Compound & Space group & System & Theory & Remark & Result \\
\hline
NbW(010) surface & Cmmm & 11.4 Å thick layer & r2SCAN & doubtful: it includes the strain energy of another functional's geometry & surface energy 2.82 J m-2 \\
CdGeI4 & Pm & - & LDA & - & CBM effective mass 0.56 mₑ \\
ordered Sc0.5Al0.5N(110) surface & P4/mmm & 10.7 Å thick layer & r2SCAN & - & CBM depth below vacuum 2.01 eV \\
ordered Cd0.5Zn0.5Te(11-20) surface & R3m & 4.5 Å thick layer & PBE & - & ionization energy 5.44 eV \\